The point defect V_{Sb}^× (next to 4 Ga) in InGa4AlSb6 (indium gallium aluminum antimonide) (space group P2) (24-atom cell) was studied in AM05 (remark: doubtful), where its net spin moment of the cell equals 0.000 μB and its largest spin moment on one atom equals 0.000 μB. The point defect Cu_{i}^× in MnSn4Te5 (manganese tin telluride) (space group I4) (30-atom cell) was studied in DFT-LDA (remark: not the ground state; doubtful: the moment doesn't fit the electron count, so bands are partly filled on this k-mesh), where its net spin moment of the cell equals 14.83 μB and its largest spin moment on one atom equals 4.576 μB. The point defect Ag_{Fe} in L12 Fe3Pt (1 in 24) was studied in DFT (PBEsol) (remark: doubtful), where its net spin moment of the cell equals 62.38 μB. The point defect W_{V} in tetragonal scheelite BVO (space group I4_1/a) (1 in 4) was studied in r2SCAN meta-GGA, where its net spin moment of the cell equals 1 μB and its largest spin moment on one atom equals 0.368 μB. A neutral H interstitial in Fr2MgH4 (space group I4/mmm) (35-atom cell) was studied in PBEsol+SOC, where its net spin moment of the cell equals 0.975 μB and its largest orbital moment on one atom, in size equals 0.007 μB. Within r²SCAN+D3(BJ), the point defect Sr_{Na} in ordered CsNa0.5Li1.5As (space group Pm) (1 in 4) (remark: doubtful: the moment doesn't fit the electron count, so bands are partly filled on this k-mesh) is found to have a net spin moment of the cell of 0.750 μB and a largest spin moment on one atom of 0.061 μB. The point defect Ti_{V} in Rb2VMnF6 (rubidium vanadium manganese fluoride) (space group Fm-3m) (1 in 4) was studied in DSH, where its net spin moment of the cell equals 9 μB and its largest spin moment on one atom equals 4.711 μB. The point defect Ti_{Ga} in ordered Sc0.25Ga0.5Al0.25N (space group Cmmm) (1 in 8) was studied in r2SCAN meta-GGA, where its net spin moment of the cell equals 0.969 μB and its largest spin moment on one atom equals 0.602 μB. The point defect Sn_{P} in RbPS3 (space group Immm) (1 in 8) was studied in r2SCAN meta-GGA (remark: doubtful), where its net spin moment of the cell equals 0.231 μB and its largest spin moment on one atom equals 0.089 μB. Within rev-vdW-DF2, the point defect Li_{i}^× in Li3As (lithium arsenide) (space group P6_3/mmc) (24-atom cell) (remark: doubtful) is found to have a net spin moment of the cell of 0.259 μB and a largest spin moment on one atom of 0.010 μB. The point defect V_{Fr}^× in FrCuCl3 (francium copper chloride) (space group C2/c) (30-atom cell) was studied in r2SCAN meta-GGA, where its net spin moment of the cell equals 7 μB and its largest spin moment on one atom equals 0.680 μB. Pd substituting for Be in orthorhombic BeSiN2 (space group Pna21) (1 in 8) was studied in DFT (PBEsol), where its net spin moment of the cell equals 2 μB and its largest spin moment on one atom equals 0.854 μB.